formula  symmetry  case  theory  result
Ho2SbO2  I4/mmm  -  DFT (r2SCAN)  magnetic moment per atom 1.6 μB per atom
Ga<sub>3</sub>AlNP<sub>3</sub>  P3m1  neutral aluminum on the gallium site (next to 3 N and 1 P), calculated in a cell of 32 atoms  BEEF-vdW  calculated occupied-unoccupied gap 0.000 eV
ScAlSe₂Te  Imm2, #44  -  DFT-PBEsol  compression modulus 48 GPa
CaTlBr3  -  Na substituting for Ca in a sheet, 1 in 6  hybrid DFT (HSE06)  calculated largest eigenvalue gap in the neighborhood of the Fermi level 3.263 eV; calculated occupied-unoccupied gap 0.918 eV; total spin moment per cell 1 Bohr magnetons; largest local spin magnetic moment μ<sub>spin</sub> 0.277 Bohr magnetons